{"formula": "Sn2HfS6", "sg": "P-3m1", "xc": "DFT (PBEsol)", "electron band mass [m_e]": 0.50}
{"formula": "SnSi3O8", "sg": "No. 5", "case": "under 6 GPa", "xc": "DFT-LDA", "electron band mass [m_e]": 0.52}
{"formula": "titania", "sg": "No. 137", "case": "lattice fixed to that of HfO2", "measured": "unstrained TiO2 (anatase, I41/amd): electron mass = 1 m_e (smallest effective mass, slightly oxygen-deficient)", "xc": "AM05", "electron band mass [m_e]": 0.69}
{"formula": "HfSi2GeO8", "sg": "No. 10", "xc": "DFT (PBE)", "electron band mass [m_e]": 0.56}
{"formula": "Pb2SSe", "sg": "No. 25", "xc": "DFT (PBE)", "electron band mass [m_e]": 0.13}
{"formula": "AgBi2S3Br", "sg": "No. 11", "xc": "DFT (PBEsol)", "electron band mass [m_e]": 0.30}
{"formula": "Li4SrN2", "sg": "No. 141", "case": "-1.5% equibiaxial strain in (001), other strain components zero", "xc": "PBEsol+D3(BJ)", "electron band mass [m_e]": 0.27}
{"formula": "molybdenum ditelluride", "case": "two-dimensional (2D) nanosheet", "xc": "DFT-LDA", "electron band mass [m_e]": 0.55}
{"formula": "Ga2B2N3P", "sg": "No. 8", "xc": "DFT (PBE)", "electron band mass [m_e]": 0.32}
{"formula": "PbGeSi4N8", "sg": "No. 160", "xc": "GFN1-xTB (tight binding)", "electron band mass [m_e]": 0.52}
{"formula": "GaAlN2", "sg": "No. 8", "case": "-2% (001) biaxial strain", "xc": "DFT (PBE)", "electron band mass [m_e]": 0.25}
{"formula": "Hf3SnO8", "sg": "No. 38", "case": "lattice fixed to that of Hf3TiO8", "xc": "DFT (PBEsol)", "electron band mass [m_e]": 0.53}
{"formula": "Te3MoO12", "sg": "R-3", "case": "+0.5% biaxial strain in the (0001) plane", "xc": "DFT (PBE)", "electron band mass [m_e]": 0.63}
{"formula": "Ge5Si7", "sg": "No. 156", "xc": "DFT (PBE)", "remark": "doubtful: the gap is so narrow that the bands may be inverted", "electron band mass [m_e]": 0.34}
{"formula": "beta-trilithium arsenate", "case": "-1.2% axial strain in the [001] direction", "xc": "optB88-vdW", "electron band mass [m_e]": 0.62}
{"formula": "Cd2SSe", "sg": "Cm", "xc": "r2SCAN meta-GGA", "electron band mass [m_e]": 0.12}
{"formula": "Al8P7As", "sg": "No. 25", "xc": "DFT (PBE)", "electron band mass [m_e]": 0.32}
{"formula": "tetragonal BaTiO3", "sg": "P4mm", "measured": "electron mass = 6.5 m_e", "xc": "r2SCAN+SOC", "electron band mass [m_e]": 0.67}
{"formula": "water", "sg": "No. 102", "case": "+3.6% axial strain in the [001] direction", "xc": "GLLB-SC", "electron band mass [m_e]": 0.50}
{"formula": "Sc5In2N7", "sg": "C2/m", "xc": "DFT (PBEsol)", "electron band mass [m_e]": 0.38}
{"formula": "Rb2AgI3", "sg": "No. 164", "case": "lattice fixed to that of K2AgI3", "xc": "DFT (PBEsol)", "electron band mass [m_e]": 0.28}
{"formula": "HfSnS4", "sg": "P-3m1", "case": "at 1 GPa", "xc": "GLLB-SC", "electron band mass [m_e]": 0.46}
{"formula": "HfTi3O8", "sg": "No. 71", "case": "+1.5% axial strain in the [010] direction", "xc": "r2SCAN meta-GGA", "remark": "doubtful", "electron band mass [m_e]": 1.13}
{"formula": "TiSiO4", "sg": "F-43m", "case": "on the lattice of SnSiO4", "xc": "r2SCAN meta-GGA", "electron band mass [m_e]": 4.66}
{"formula": "Sn3Si3N8", "sg": "No. 146", "xc": "r2SCAN meta-GGA", "electron band mass [m_e]": 0.25}
{"formula": "hafnium germanate", "sg": "No. 65", "xc": "DFT (PBEsol)", "electron band mass [m_e]": 0.34}
{"formula": "NaLiBi2O6", "sg": "No. 146", "xc": "DFT (PBEsol)", "electron band mass [m_e]": 0.35}
{"formula": "Sn3SiO8", "sg": "No. 10", "xc": "DFT (PBEsol)", "electron band mass [m_e]": 0.22}
{"formula": "YScGaN3", "sg": "No. 156", "case": "lattice fixed to that of YScInN3", "xc": "DFT-LDA", "electron band mass [m_e]": 0.40}
{"formula": "PdZnP4", "sg": "No. 7", "xc": "DFT (PBE)", "electron band mass [m_e]": 0.29}
{"formula": "BaPbHf2O6", "sg": "No. 38", "xc": "PBEsol+U", "electron band mass [m_e]": 0.98}
{"formula": "ScBi2GaO6", "sg": "No. 146", "xc": "DFT (PBE)", "electron band mass [m_e]": 0.62}